First-principles data

Zr3TaC2N2 in R-3m by PET-OMAD-S (machine-learned potential) -> lowest Γ-point phonon frequency excluding acoustic modes (imaginary reported as negative) 110.5 1/cm
HPN2 (100) surface in P2_12_12_1, 9.3 Å slab by DFT-PBEsol -> geometric slab thickness excluding atomic radii 8.495 Å, shortest interatomic contact 1.031 Å